Simulation summary

Q: What does SevenNet-l3i5 (machine-learned potential) give for triclinic RuPt5Ag4Cu4 in P1?
A: The GH is 41.04 GPa, the E_VRH is 113.5 GPa, the highest Γ-point phonon frequency of the simulation cell is 202.0 cm-1, the Pt3Ag2Cu2–Ru3Ag2Cu2 mixing energy (C2/m endmembers as reference) is 8.999 meV/atom, the polycrystalline Poisson's ratio ν (Hill average) is 0.382 and the longitudinal sound velocity vl (polycrystalline) is 3.950 km s⁻¹.

Q: What does BEEF-vdW give for cubic CsRbNb2N4 in F-43m?
A: The GH is 30.07 GPa, the E_VRH is 81.55 GPa, the elastic stiffness constant C11 is 119.0 GPa, the elastic stiffness constant C12 is 81.88 GPa, the elastic stiffness constant C44 is 41.57 GPa and the highest Γ-point phonon frequency of the simulation cell is 1041 cm-1.

Q: What does PET-MAD-S 1.6 (machine-learned potential) give for monoclinic CsThS2F in P21/m?
A: The GH is 10.77 GPa, the E_VRH is 28.12 GPa, the polycrystalline Poisson's ratio ν (Hill average) is 0.305, the longitudinal sound velocity vl (polycrystalline) is 2.874 km s⁻¹, the S-wave velocity of the polycrystalline material is 1.521 km s⁻¹ and the ΘD (elastic) is 159.5 K.

Q: What does PET-OMat-S (machine-learned potential) give for Zr3Ni2PdAl3 in P-62m?
A: The GH is 44.11 GPa, the E_VRH is 118.7 GPa, the elastic stiffness constant C11 is 189.4 GPa, the elastic stiffness constant C12 is 70.51 GPa, the elastic stiffness constant C13 is 121.6 GPa and the elastic stiffness constant C33 is 142.7 GPa.

Q: What does PET-OMat-S+D3(BJ) (machine-learned potential) give for triclinic MgHg2SSe2 in P1?
A: The GH is 14.25 GPa, the E_VRH is 39.05 GPa, the polycrystalline Poisson's ratio ν (Hill average) is 0.370, the longitudinal sound velocity vl (polycrystalline) is 3.308 km s⁻¹, the S-wave velocity of the polycrystalline material is 1.502 km s⁻¹ and the ΘD (elastic) is 168.1 K.

Q: What does r²SCAN give for tetragonal Cs2TaCl4I2 in I4/mmm?
A: The GH is 6.14 GPa, the E_VRH is 15.53 GPa, the elastic stiffness constant C11 is 22.36 GPa, the elastic stiffness constant C12 is 6.17 GPa, the elastic stiffness constant C13 is 7.60 GPa and the elastic stiffness constant C33 is 13.91 GPa.

Task: estimate the PET-OMat-S+D3(BJ) (machine-learned potential) result for trigonal Rb2LiCrBr6 in P-3m1.
Answer: GH 5.13 GPa, E_VRH 13.86 GPa, elastic stiffness constant C11 32.63 GPa, elastic stiffness constant C12 10.59 GPa, elastic stiffness constant C13 3.89 GPa and elastic stiffness constant C33 37.10 GPa

Q: What does HSE give for orthorhombic K2TlCl3 in Immm?
A: The GH is 8.70 GPa, the E_VRH is 22.43 GPa, the polycrystalline Poisson's ratio ν (Hill average) is 0.289, the longitudinal sound velocity vl (polycrystalline) is 2.989 km s⁻¹, the S-wave velocity of the polycrystalline material is 1.629 km s⁻¹ and the ΘD (elastic) is 169.0 K.

Task: estimate the PET-MAD-S 1.6+D3(BJ) (machine-learned potential) result for ilmenite-type ZnTiO3 in R-3.
Answer: GH 63.89 GPa, E_VRH 172.0 GPa, elastic stiffness constant C11 330.8 GPa, elastic stiffness constant C12 163.8 GPa, elastic stiffness constant C13 112.1 GPa and elastic stiffness constant C33 265.3 GPa

In experiments on KCl (Fm-3m), the shear modulus is 9.47 GPa (300 K), the Young's modulus is 24 GPa (298 K, forged single crystal), the C11 is 39.8 GPa (rock-salt, single crystal, 293 K), the C12 is 7.04 GPa (single crystal, 298 K, adiabatic), the C44 is 6.3 GPa (NaCl type, single crystal, 298 K) and the Poisson's ratio is 0.278 (rock salt, 295 K, Hill average from single-crystal elastic constants, ultrasonic pulse).
Task: estimate the AM05 result for rock-salt KCl in Fm-3m.
Answer: GH 9.34 GPa, E_VRH 23.48 GPa, elastic stiffness constant C11 36.62 GPa, elastic stiffness constant C12 5.89 GPa, elastic stiffness constant C44 6.61 GPa and polycrystalline Poisson's ratio ν (Hill average) 0.257

Task: estimate the GGA-PBEsol result for tetragonal CsRb4Br5 in I4/mmm.
Answer: GH 6.56 GPa, E_VRH 16.93 GPa, elastic stiffness constant C11 21.85 GPa, elastic stiffness constant C12 14.50 GPa and elastic stiffness constant C13 4.09 GPa

Task: estimate the PET-OMat-S (machine-learned potential) result for ZrMo2SiC4 in P3m1.
Answer: GH 71.41 GPa, E_VRH 189.9 GPa, elastic stiffness constant C11 321.8 GPa, elastic stiffness constant C12 187.0 GPa, elastic stiffness constant C13 110.6 GPa and elastic stiffness constant C33 250.8 GPa

Q: What does GGA-PBEsol give for monoclinic Cu2Al2SSe3 in C2?
A: The GH is 31.14 GPa, the E_VRH is 82.38 GPa and the polycrystalline Poisson's ratio ν (Hill average) is 0.323.

Q: What does PET-OMat-S+D3(BJ) (machine-learned potential) give for orthorhombic NaLiAg4Cl6 in Cmmm?
A: The GH is 10.90 GPa, the E_VRH is 30.16 GPa, the highest Γ-point phonon frequency of the simulation cell is 225.7 cm-1, the NaAg2Cl3–LiAg2Cl3 mixing energy (I4/mmm endmembers as reference) is 0.937 meV/atom, the polycrystalline Poisson's ratio ν (Hill average) is 0.384 and the longitudinal sound velocity vl (polycrystalline) is 3.555 km s⁻¹.

Q: What does MACE-MPA-0 (machine-learned potential) give for tetragonal MoNi2Al in P4/mmm?
A: The GH is 88.31 GPa, the E_VRH is 232.1 GPa, the elastic stiffness constant C11 is 296.1 GPa, the elastic stiffness constant C12 is 159.3 GPa, the elastic stiffness constant C13 is 173.1 GPa and the elastic stiffness constant C33 is 270.1 GPa.

Task: estimate the PET-MAD-S 1.6+D3(BJ) (machine-learned potential) result for orthorhombic HgZn4S3Se2 in Imm2.
Answer: GH 25.86 GPa, E_VRH 68.80 GPa, polycrystalline Poisson's ratio ν (Hill average) 0.330, longitudinal sound velocity vl (polycrystalline) 4.312 km s⁻¹, S-wave velocity of the polycrystalline material 2.171 km s⁻¹ and ΘD (elastic) 259.9 K

Q: What does PET-OMat-S (machine-learned potential) give for Ca6Ir6Al2Ga in Immm?
A: The GH is 39.02 GPa, the E_VRH is 102.4 GPa, the highest Γ-point phonon frequency of the simulation cell is 363.3 cm-1, the Ca2Ir2Ga–Ca2Ir2Al mixing energy (Immm endmembers as reference) is -0.323 meV/atom, the polycrystalline Poisson's ratio ν (Hill average) is 0.312 and the longitudinal sound velocity vl (polycrystalline) is 4.203 km s⁻¹.

Task: estimate the PET-MAD-S 1.6 (machine-learned potential) result for monoclinic Pd4AuIn in C2/m.
Answer: GH 42.84 GPa, E_VRH 116.9 GPa, polycrystalline Poisson's ratio ν (Hill average) 0.364, longitudinal sound velocity vl (polycrystalline) 3.974 km s⁻¹, S-wave velocity of the polycrystalline material 1.838 km s⁻¹ and ΘD (elastic) 244.1 K

Task: estimate the GGA-PBEsol result for orthorhombic K2HfHF5 in Amm2.
Answer: GH 24.51 GPa, E_VRH 63.98 GPa, highest Γ-point phonon frequency of the simulation cell 1199 cm-1, polycrystalline Poisson's ratio ν (Hill average) 0.305, longitudinal sound velocity vl (polycrystalline) 4.216 km s⁻¹ and ΘD (elastic) 314.1 K

Task: estimate the GGA-PBEsol result for orthorhombic Cd4Zn3S7 in Imm2.
Answer: GH 23.01 GPa, E_VRH 62.05 GPa and polycrystalline Poisson's ratio ν (Hill average) 0.348

Q: What does MACE-MPA-0 (machine-learned potential) give for tetragonal YCo2Ga2 in P4/nmm?
A: The GH is 28.20 GPa, the E_VRH is 77.47 GPa, the elastic stiffness constant C11 is 143.5 GPa, the elastic stiffness constant C12 is 60.01 GPa, the elastic stiffness constant C13 is 94.99 GPa and the elastic stiffness constant C33 is 145.4 GPa.

Task: estimate the EAM (force field) result for triclinic Pt9Ag2Au4 in P-1.
Answer: GH 42.82 GPa, E_VRH 120.3 GPa, highest Γ-point phonon frequency of the simulation cell 171.8 cm-1, Pt3Au2–Pt3Ag2 mixing energy (R-3m endmembers as reference) -8.255 meV/atom, polycrystalline Poisson's ratio ν (Hill average) 0.404 and longitudinal sound velocity vl (polycrystalline) 3.691 km s⁻¹

Q: What does PET-OMat-S (machine-learned potential) give for orthorhombic URh2B2C in Fmmm?
A: The GH is 63.30 GPa, the E_VRH is 172.8 GPa, the polycrystalline Poisson's ratio ν (Hill average) is 0.365, the longitudinal sound velocity vl (polycrystalline) is 5.266 km s⁻¹, the S-wave velocity of the polycrystalline material is 2.426 km s⁻¹ and the ΘD (elastic) is 352.7 K.

Task: estimate the PET-OMat-S (machine-learned potential) result for BaRh2Zn2 in I4/mmm (remark: doubtful: the cell is unstable against strain in DFT).
Answer: GH 12.43 GPa, E_VRH 33.87 GPa, elastic stiffness constant C11 93.92 GPa, elastic stiffness constant C12 19.55 GPa, elastic stiffness constant C13 20.40 GPa and elastic stiffness constant C33 65.95 GPa

Task: estimate the PET-OMat-S (machine-learned potential) result for rhombohedral ZrMnZn3Cu in R3m.
Answer: GH 52.25 GPa, E_VRH 133.5 GPa, highest Γ-point phonon frequency of the simulation cell 313.4 cm-1, ZrMnZn4–ZrMnCu4 mixing energy (F-43m endmembers as reference) -29.77 meV/atom, polycrystalline Poisson's ratio ν (Hill average) 0.278 and longitudinal sound velocity vl (polycrystalline) 4.746 km s⁻¹

Q: What does GGA-PBEsol give for orthorhombic Si13C in Imm2?
A: The GH is 64.92 GPa, the E_VRH is 159.9 GPa, the polycrystalline Poisson's ratio ν (Hill average) is 0.232 and the empirical-model Hv is 9.802 GPa.

Q: What does PET-OMat-S (machine-learned potential) give for monoclinic Cu4Zn2SnGeSeS3Te4 in Cm?
A: The GH is 23.29 GPa, the E_VRH is 61.12 GPa, the highest Γ-point phonon frequency of the simulation cell is 283.1 cm-1, the Cu4Zn2Sn2SeS3Te4–Cu4Zn2Ge2SeS3Te4 mixing energy (Cm endmembers as reference) is 5.203 meV/atom, the polycrystalline Poisson's ratio ν (Hill average) is 0.312 and the longitudinal sound velocity vl (polycrystalline) is 3.991 km s⁻¹.

Task: estimate the EAM (force field) result for rhombohedral PtAg2Cu3 in R3m.
Answer: GH 38.90 GPa, E_VRH 106.4 GPa, elastic stiffness constant C11 199.1 GPa, elastic stiffness constant C12 121.7 GPa, elastic stiffness constant C13 89.09 GPa and elastic stiffness constant C33 211.4 GPa

Q: What does HSE give for cubic Nb4Co4SiGe3 in P-43m?
A: The GH is 117.7 GPa, the E_VRH is 297.4 GPa, the NbCoGe–NbCoSi mixing energy (F-43m endmembers as reference) is 0.766 meV/atom, the polycrystalline Poisson's ratio ν (Hill average) is 0.264, the longitudinal sound velocity vl (polycrystalline) is 6.771 km s⁻¹ and the S-wave velocity of the polycrystalline material is 3.836 km s⁻¹.

Q: What does GGA-PBEsol give for trigonal In3GaP2Sb2 in P3m1?
A: The GH is 26.01 GPa, the E_VRH is 67.31 GPa, the elastic stiffness constant C11 is 90.45 GPa, the elastic stiffness constant C12 is 40.89 GPa and the elastic stiffness constant C13 is 29.13 GPa.

Task: estimate the PET-OMat-S (machine-learned potential) result for MnAu6Cd2 in C2/m (remark: not the ground state).
Answer: GH 22.09 GPa, E_VRH 61.97 GPa, highest Γ-point phonon frequency of the simulation cell 149.3 cm-1, polycrystalline Poisson's ratio ν (Hill average) 0.403, longitudinal sound velocity vl (polycrystalline) 3.024 km s⁻¹ and S-wave velocity of the polycrystalline material 1.221 km s⁻¹

Task: estimate the MACE-MPA-0 (machine-learned potential) result for Cu2NiO3 in Pmmn (remark: not the ground state).
Answer: GH 54.85 GPa, E_VRH 141.1 GPa, polycrystalline Poisson's ratio ν (Hill average) 0.286, longitudinal sound velocity vl (polycrystalline) 5.363 km s⁻¹, S-wave velocity of the polycrystalline material 2.936 km s⁻¹ and ΘD (elastic) 449.9 K